PBEsol predicts that VTiZrN$_{4}$ [Cmc2$_{1}$, orthorhombic] has an electronic DOS in a window of about ±0.4 eV centered on the Fermi energy of 0.315 states/eV per atom. HSE06 predicts that SnHg$_{5}$Se$_{4}$Te$_{2}$ [Pmm2, orthorhombic] has an electronic DOS in a window of about ±0.4 eV centered on the Fermi energy of 0.307 states/eV per atom. rev-vdW-DF2 predicts that Mo$_{3}$NbSe$_{6}$Te$_{2}$ [P3m1, trigonal] (biaxially strained by -0.8% in the (0001) plane) (remark: doubtful: the average over energy may be far from the value at the Fermi level itself, and can even change the other way) has an electronic DOS in a window of about ±0.4 eV centered on the Fermi energy of 0.296 states/eV per atom. vdW-DF2 gives Sn$_{3}$TaS$_{2}$Se$_{6}$ [P3m1, trigonal] (3 GPa) an electronic DOS in a window of about ±0.4 eV centered on the Fermi energy of 0.211 states/eV per atom. PBEsol gives Al$_{2}$TiSr$_{3}$O$_{9}$ [P$\bar{3}$m1, trigonal] (ε = +3% along [0001], all other strain components zero) an electronic DOS in a window of about ±0.4 eV centered on the Fermi energy of 0.566 states/eV per atom, a total energy per atom referenced to zero strain of 8.635 meV atom⁻¹ and a uniaxial stress (tension positive) of 8.411 GPa. r2SCAN gives NiSr$_{2}$Si$_{3}$ [P$\bar{6}$2m, hexagonal] an electronic DOS in a window of about ±0.4 eV centered on the Fermi energy of 0.311 states/eV per atom. PBEsol gives InCdPt$_{10}$ [Cmmm, orthorhombic] (biaxially strained by +0.8% in the (001) plane) an electronic DOS in a window of about ±0.4 eV centered on the Fermi energy of 0.859 states/eV per atom, a total energy per atom referenced to zero strain of 1.209 meV atom⁻¹ and a mean biaxial stress (tension positive) of 1.596 GPa. r2SCAN gives RuMnCaSi$_{2}$ [I$\bar{4}$m2, tetragonal] (120° spiral spin structure) an electronic DOS in a window of about ±0.4 eV centered on the Fermi energy of 0.530 states/eV per atom and a maximum site-projected spin moment of 3.022 μ_B. r2SCAN+SOC predicts that V$_{4}$Hf$_{3}$N$_{7}$ [C2/m, monoclinic] has an electronic DOS in a window of about ±0.4 eV centered on the Fermi energy of 0.286 states/eV per atom. r2SCAN predicts that Au$_{5}$AgCo [R3m, rhombohedral] (ferromagnetic) has an electronic DOS in a window of about ±0.4 eV centered on the Fermi energy of 0.418 states/eV per atom, an electron spin polarization in an energy window around E$_{F}$ of -37.90 % and a maximum site-projected spin moment of 2.120 μ_B. BEEF-vdW predicts that Co$_{2}$Ti$_{2}$SiGe [Pmc2$_{1}$, orthorhombic] (Pmc21 ordering, 25% unlike pairs) has an electronic DOS in a window of about ±0.4 eV centered on the Fermi energy of 0.775 states/eV per atom. SG4 gives Ni$_{4}$TiHf$_{2}$Ge$_{4}$ [Immm, orthorhombic] (+1.6% strain applied along the [010] axis) an electronic DOS in a window of about ±0.4 eV centered on the Fermi energy of 0.457 states/eV per atom, a total energy per atom referenced to zero strain of 2.097 meV atom⁻¹ and a uniaxial stress (tension positive) of 3.156 GPa. PBEsol gives RhLuNaSb [P4$_{2}$22, tetragonal] an electronic DOS in a window of about ±0.4 eV centered on the Fermi energy of 0.401 states/eV per atom, a maximum zone-centre vibrational frequency of the computational cell of 256.6 cm⁻¹ and an energy difference ΔE with respect to the F$\bar{4}$3m ordered configuration of 168.4 meV atom⁻¹. PBEsol predicts that TlCuSnTe3 [P21/m] has an electronic DOS in a window of about ±0.4 eV centered on the Fermi energy of 0.289 states/eV per atom. r2SCAN gives Bi$_{2}$ZrTi$_{3}$P$_{2}$ [P$\bar{6}$m2, hexagonal] (10 GPa) an electronic DOS in a window of about ±0.4 eV centered on the Fermi energy of 0.432 states/eV per atom. AM05 gives Ni$_{7}$PtCoFe$_{3}$ [Pmmm, orthorhombic] an electronic DOS in a window of about ±0.4 eV centered on the Fermi energy of 0.902 states/eV per atom, an electron spin polarization in an energy window around E$_{F}$ of -58.29 % and a maximum site-projected spin moment of 2.871 μ_B. MS-B86bl gives In4Sn4Bi3Sb [P-43m] (at 2 GPa) (remark: doubtful) an electronic DOS in a window of about ±0.4 eV centered on the Fermi energy of 0.325 states/eV per atom. WC gives SnAuSb [P2$_{1}$3, cubic] an electronic DOS in a window of about ±0.4 eV centered on the Fermi energy of 0.405 states/eV per atom. r2SCAN predicts that CrPt4 [P-1] (-1.2% biaxial strain in the (100) plane) has an electronic DOS in a window of about ±0.4 eV centered on the Fermi energy of 1.104 states/eV per atom and a maximum site-projected spin moment of 3.054 μ_B. rev-vdW-DF2 gives W$_{3}$TaS$_{5}$Se$_{3}$ [Cm, monoclinic] ((100) plane strained biaxially by +2%, remaining dimensions unchanged) an electronic DOS in a window of about ±0.4 eV centered on the Fermi energy of 0.268 states/eV per atom, a total energy per atom referenced to zero strain of 11.33 meV atom⁻¹ and a mean biaxial stress (tension positive) of 4.691 GPa. r2SCAN predicts that Ga$_{2}$CuIr$_{2}$FeTi$_{2}$ [P$\bar{4}$m2, tetragonal] (P$\bar{4}$m2 ordering, 67% unlike pairs) has an electronic DOS in a window of about ±0.4 eV centered on the Fermi energy of 0.379 states/eV per atom. PBEsol gives MoZrSi [Pnma, orthorhombic] ((100) plane strained biaxially by +2%, remaining dimensions unchanged) an electronic DOS in a window of about ±0.4 eV centered on the Fermi energy of 0.498 states/eV per atom, a total energy per atom referenced to zero strain of 16.79 meV atom⁻¹ and a mean biaxial stress (tension positive) of 7.911 GPa. AM05 gives InMo$_{3}$C$_{2}$ [P6$_{3}$/mmc, hexagonal] an electronic DOS in a window of about ±0.4 eV centered on the Fermi energy of 0.687 states/eV per atom. HLE17 predicts that TaCoGe [P4222] has an electronic DOS in a window of about ±0.4 eV centered on the Fermi energy of 0.705 states/eV per atom. PBEsol+SOC gives CrPt9Cu2 [P4/mmm] an electronic DOS in a window of about ±0.4 eV centered on the Fermi energy of 1.020 states/eV per atom, a maximum site-projected spin moment of 2.298 μ_B and a maximum absolute site-resolved orbital moment m$_{orb}$ of 0.141 μ_B. LAK predicts that Ta4MoRuC2N4 [Cm] (+1% biaxial strain in the (001) plane) has an electronic DOS in a window of about ±0.4 eV centered on the Fermi energy of 0.400 states/eV per atom. PBEsol gives Zr3Co3Zn2Hg [Ama2] (Pm order with 67% unlike pairs) an electronic DOS in a window of about ±0.4 eV centered on the Fermi energy of 0.845 states/eV per atom, an electron spin polarization in an energy window around E$_{F}$ of -2.88 %, a maximum site-projected spin moment of 0.387 μ_B and an energy relative to the Amm2 ordering with 33% unlike pairs of 15.70 meV atom⁻¹. BEEF-vdW predicts that MoW3Rh8 [Cm] (Imm2 order) has an electronic DOS in a window of about ±0.4 eV centered on the Fermi energy of 0.765 states/eV per atom. r2SCAN predicts that Mo3WTi2C6 [P-3m1] has an electronic DOS in a window of about ±0.4 eV centered on the Fermi energy of 0.444 states/eV per atom. r2SCAN predicts that Pu2C3-type yttrium sesquicarbide (ε = -3% along [110], all other strain components zero) has an electronic DOS in a window of about ±0.4 eV centered on the Fermi energy of 0.300 states/eV per atom, a total energy per atom referenced to zero strain of 7.311 meV atom⁻¹ and a uniaxial stress (tension positive) of -6.565 GPa. r2SCAN+D3(BJ) predicts that 4Hc-tantalum diselenide (biaxially strained by -0.5% in the (0001) plane) has an electronic DOS in a window of about ±0.4 eV centered on the Fermi energy of 0.629 states/eV per atom, a total energy per atom referenced to zero strain of 0.792 meV atom⁻¹ and a mean biaxial stress (tension positive) of -1.133 GPa. TM gives Hf2Ti2Cr3N7 [R3m] (at 3 GPa) an electronic DOS in a window of about ±0.4 eV centered on the Fermi energy of 0.279 states/eV per atom, an electron spin polarization in an energy window around E$_{F}$ of -39.90 % and a maximum site-projected spin moment of 2.223 μ_B.